Relaxed structures from a DFT study of SiHI2 adsorbed on Si-terminated NbSi2(10-12) precovered with 16.3 F per nm²

They can include metastable forms and reference structures, such as a clean host or a free molecule. Learned potentials proposed many of the starting structures, and made any amorphous part.

A slab (F25HI2Nb27Si61), relaxed in rev-vdW-DF2 with the first 45 atoms held:
116
Lattice="14.3393 0 0 -4.658 10.7008 0 0 0 25" pbc="T T F"
Si 10.837 1.617 6
Si 6.56 2.243 6.037
Si -0.275 5.184 6
Si 9.787 5.81 6.037
Si 2.952 8.751 6
Si -1.325 9.377 6.037
Si 13.782 0.504 6.487
Si 2.67 4.071 6.487
Si 5.897 7.638 6.487
Nb 8.364 0.541 6.881
Si 4.105 1.081 6.863
Nb 11.592 4.108 6.881
Si 7.332 4.648 6.863
Nb 0.479 7.674 6.881
Si 10.559 8.215 6.863
Nb 0.284 2.986 7.313
Nb 3.511 6.553 7.313
Nb 6.738 10.12 7.313
Nb 1.702 0.082 7.744
Nb 4.929 3.648 7.744
Nb 8.156 7.215 7.744
Si 9.119 3.031 7.763
Si -1.993 6.598 7.763
Si 1.234 10.165 7.763
Si 12.238 1.901 8.138
Si 1.126 5.468 8.138
Si 4.353 9.035 8.138
Si 6.803 2.023 8.588
Si 2.526 2.649 8.626
Si 10.03 5.59 8.588
Si 5.753 6.216 8.626
Si -1.082 9.157 8.588
Si 8.981 9.783 8.626
Si 9.748 0.911 9.076
Si -1.364 4.478 9.076
Si 1.863 8.045 9.076
Nb 4.331 0.947 9.47
Si 0.071 1.487 9.451
Nb 7.558 4.514 9.47
Si 3.298 5.054 9.451
Nb 10.785 8.081 9.47
Si 6.525 8.621 9.451
Nb 10.589 3.393 9.901
Nb -0.523 6.96 9.901
Nb 2.704 10.526 9.901
Nb 11.982 0.465 10.255
Si 5.107 3.424 10.322
Nb 0.881 4.055 10.295
Nb 4.106 7.635 10.334
Si 8.317 6.979 10.381
Si -2.765 10.532 10.409
Si 8.208 2.286 10.743
Si 11.429 5.862 10.746
Si 0.307 9.436 10.783
Si 1.682 6.48 10.988
Si 12.836 3.073 11.208
Si 6.001 6.087 11.221
Si 9.218 9.535 11.168
Si 4.958 10.207 11.22
Si 2.786 2.417 11.274
Si 5.701 1.36 11.643
Si 8.973 4.88 11.658
Si -2.12 8.434 11.676
Nb 3.556 4.88 11.992
Nb 6.8 8.503 12.04
Nb 0.292 1.331 12.094
Si 10.348 1.951 12.117
Si -0.788 5.492 12.097
Si 2.386 9.363 12.148
Nb 6.596 3.843 12.362
Nb 9.902 7.331 12.47
Nb 3.48 0.227 12.552
Si 12.306 0.762 12.769
Si 1.109 3.986 12.826
Si 2.954 7.243 12.8
Nb 11.234 4.407 12.898
Nb 0.192 7.872 12.882
Nb 7.996 0.938 13.008
F 4.555 3.748 13.619
F 5.272 8.498 13.74
F 7.238 10.114 13.709
F 7.295 2.747 13.981
F 9.635 8.922 14.045
Si 1.579 5.88 14.124
Si 7.329 6.822 14.082
Si -4.024 10.482 14.1
Si 3.88 2.204 14.239
Si -0.283 2.596 14.18
F 6.644 5.286 14.156
F 12.606 3.388 14.379
F 8.886 6.349 14.436
F -2.46 9.98 14.409
Si -2.828 7.003 14.536
Si 4.39 9.735 14.519
F 9.844 3.618 14.583
F -1.207 7.407 14.621
Si 0.327 10.345 14.653
F 6.494 0.336 14.791
Si 9.567 1.98 14.914
F 0.836 8.758 14.855
F 2.596 2.859 14.973
F 11.636 5.423 14.992
F 3.341 8.739 15.244
F 11.072 1.585 15.34
F 4.941 2.257 15.451
F 6.881 7.365 15.518
F 0.131 0.037 15.599
F 0.096 2.564 15.722
F 5.377 9.99 15.757
F -3.307 7.665 15.909
F -0.313 10.48 16.115
F 8.774 2.109 16.294
Si 1.942 6.065 16.491
H 1.943 7.518 16.776
I 4.116 5.191 17.18
I 0.009 5.179 17.7

A slab (F25HI2Nb27Si61), relaxed in rev-vdW-DF2 with the first 45 atoms held:
116
Lattice="14.3393 0 0 -4.658 10.7008 0 0 0 25" pbc="T T F"
Si 10.837 1.617 6
Si 6.56 2.243 6.037
Si -0.275 5.184 6
Si 9.787 5.81 6.037
Si 2.952 8.751 6
Si -1.325 9.377 6.037
Si 13.782 0.504 6.487
Si 2.67 4.071 6.487
Si 5.897 7.638 6.487
Nb 8.364 0.541 6.881
Si 4.105 1.081 6.863
Nb 11.592 4.108 6.881
Si 7.332 4.648 6.863
Nb 0.479 7.674 6.881
Si 10.559 8.215 6.863
Nb 0.284 2.986 7.313
Nb 3.511 6.553 7.313
Nb 6.738 10.12 7.313
Nb 1.702 0.082 7.744
Nb 4.929 3.648 7.744
Nb 8.156 7.215 7.744
Si 9.119 3.031 7.763
Si -1.993 6.598 7.763
Si 1.234 10.165 7.763
Si 12.238 1.901 8.138
Si 1.126 5.468 8.138
Si 4.353 9.035 8.138
Si 6.803 2.023 8.588
Si 2.526 2.649 8.626
Si 10.03 5.59 8.588
Si 5.753 6.216 8.626
Si -1.082 9.157 8.588
Si 8.981 9.783 8.626
Si 9.748 0.911 9.076
Si -1.364 4.478 9.076
Si 1.863 8.045 9.076
Nb 4.331 0.947 9.47
Si 0.071 1.487 9.451
Nb 7.558 4.514 9.47
Si 3.298 5.054 9.451
Nb 10.785 8.081 9.47
Si 6.525 8.621 9.451
Nb 10.589 3.393 9.901
Nb -0.523 6.96 9.901
Nb 2.704 10.526 9.901
Nb 11.993 0.492 10.306
Si 5.115 3.417 10.318
Nb 0.874 4.074 10.279
Si 8.329 7 10.39
Nb 4.104 7.623 10.372
Si -2.772 10.532 10.393
Si 8.194 2.288 10.731
Si 11.436 5.87 10.771
Si 0.331 9.45 10.781
Si 12.85 3.066 11.111
Si 1.695 6.566 11.103
Si 2.746 2.395 11.243
Si 6.009 6.089 11.236
Si 9.221 9.548 11.182
Si 4.959 10.229 11.229
Si 5.696 1.359 11.629
Si 8.982 4.91 11.639
Si -2.127 8.433 11.667
Nb 0.34 1.363 12.002
Nb 3.516 4.835 11.969
Nb 6.801 8.524 12.049
Si 10.306 1.945 12.095
Si -0.739 5.464 12.127
Si 2.473 9.198 12.178
Nb 6.604 3.84 12.358
Nb 3.477 0.234 12.529
Nb 9.894 7.355 12.491
Si 1.111 3.856 12.818
Si 12.354 0.94 12.86
Nb 11.277 4.36 12.882
Nb 0.144 7.907 12.859
Nb 7.961 0.946 12.99
Si 3.433 7.159 13.023
F 4.493 3.736 13.636
Si -0.973 3.029 13.779
F 5.487 8.924 13.835
Si 1.6 5.907 13.926
F 7.4 10.346 13.85
F 7.245 2.734 13.986
Si 7.269 6.834 14.104
F 9.701 9.006 14.102
Si -3.968 10.567 14.099
F 6.743 5.234 14.152
F 4.56 6.758 14.169
Si 3.821 2.202 14.262
F 8.871 6.458 14.417
F -2.418 10.013 14.4
F 9.759 3.738 14.517
Si -2.8 6.886 14.535
F -1.212 7.404 14.625
Si 4.412 9.938 14.637
Si 0.319 10.338 14.62
F 6.472 0.359 14.755
F 0.862 8.758 14.813
Si 9.512 2.107 14.884
F 2.486 2.78 14.974
F 11.793 5.292 14.957
F 11.024 1.803 15.347
F 3.406 8.862 15.294
F -0.695 2.83 15.353
F 4.862 2.256 15.486
F 0.26 0.3 15.57
F 6.85 7.335 15.56
F 11.021 7.472 15.927
F 5.302 10.259 15.932
F -0.308 10.454 16.087
F 8.681 2.244 16.238
Si 1.887 6.027 16.344
H 1.911 7.48 16.637
I 3.987 5.111 17.191
I -0.053 5.15 17.545

A slab (F25Nb27Si60), relaxed in rev-vdW-DF2 with the first 45 atoms held:
112
Lattice="14.3393 0 0 -4.658 10.7008 0 0 0 25" pbc="T T F"
Si 10.837 1.617 6
Si 6.56 2.243 6.037
Si -0.275 5.184 6
Si 9.787 5.81 6.037
Si 2.952 8.751 6
Si -1.325 9.377 6.037
Si 13.782 0.504 6.487
Si 2.67 4.071 6.487
Si 5.897 7.638 6.487
Nb 8.364 0.541 6.881
Si 4.105 1.081 6.863
Nb 11.592 4.108 6.881
Si 7.332 4.648 6.863
Nb 0.479 7.674 6.881
Si 10.559 8.215 6.863
Nb 0.284 2.986 7.313
Nb 3.511 6.553 7.313
Nb 6.738 10.12 7.313
Nb 1.702 0.082 7.744
Nb 4.929 3.648 7.744
Nb 8.156 7.215 7.744
Si 9.119 3.031 7.763
Si -1.993 6.598 7.763
Si 1.234 10.165 7.763
Si 12.238 1.901 8.138
Si 1.126 5.468 8.138
Si 4.353 9.035 8.138
Si 6.803 2.023 8.588
Si 2.526 2.649 8.626
Si 10.03 5.59 8.588
Si 5.753 6.216 8.626
Si -1.082 9.157 8.588
Si 8.981 9.783 8.626
Si 9.748 0.911 9.076
Si -1.364 4.478 9.076
Si 1.863 8.045 9.076
Nb 4.331 0.947 9.47
Si 0.071 1.487 9.451
Nb 7.558 4.514 9.47
Si 3.298 5.054 9.451
Nb 10.785 8.081 9.47
Si 6.525 8.621 9.451
Nb 10.589 3.393 9.901
Nb -0.523 6.96 9.901
Nb 2.704 10.526 9.901
Nb 11.982 0.462 10.255
Si 5.108 3.424 10.32
Nb 0.873 4.042 10.257
Nb 4.099 7.635 10.343
Si 8.317 6.978 10.382
Si -2.763 10.536 10.413
Si 8.208 2.282 10.742
Si 11.436 5.867 10.758
Si 0.311 9.45 10.774
Si 1.674 6.468 10.992
Si 12.843 3.079 11.213
Si 5.999 6.089 11.22
Si 9.222 9.539 11.172
Si 4.955 10.206 11.222
Si 2.788 2.417 11.28
Si 5.703 1.36 11.64
Si 8.978 4.882 11.661
Si -2.133 8.444 11.675
Nb 3.554 4.879 11.981
Nb 6.803 8.506 12.041
Nb 0.293 1.342 12.101
Si 10.347 1.946 12.111
Si -0.733 5.484 12.127
Si 2.394 9.324 12.147
Nb 6.599 3.841 12.359
Nb 9.893 7.336 12.474
Nb 3.485 0.232 12.556
Si 12.309 0.761 12.77
Si 1.186 3.937 12.764
Nb 11.244 4.396 12.898
Si 2.879 7.189 12.856
Nb 0.16 7.906 12.872
Nb 7.992 0.919 13.004
F 4.563 3.754 13.617
F 5.27 8.488 13.729
F 7.235 10.112 13.707
F 7.31 2.739 13.969
Si 7.324 6.819 14.083
F 9.637 8.938 14.063
Si -4.035 10.502 14.107
Si -0.241 2.621 14.195
F 6.644 5.282 14.151
Si 1.448 5.809 14.205
Si 3.914 2.216 14.271
F 12.627 3.384 14.37
F 8.881 6.348 14.439
F -2.473 10.018 14.434
Si -2.846 7.005 14.542
Si 4.36 9.694 14.522
F 9.866 3.596 14.58
F -1.238 7.447 14.618
Si 0.334 10.326 14.658
F 6.499 0.323 14.788
Si 9.583 1.954 14.901
F 0.831 8.74 14.873
F 2.635 2.859 15.015
F 11.663 5.425 14.983
F 3.33 8.675 15.239
F 11.091 1.552 15.31
F 4.989 2.292 15.465
F 6.865 7.36 15.514
F 0.098 0.095 15.594
F 0.142 2.692 15.735
F 5.343 9.973 15.758
F 11.005 7.648 15.919
F -0.31 10.497 16.113
F 8.798 2.078 16.284
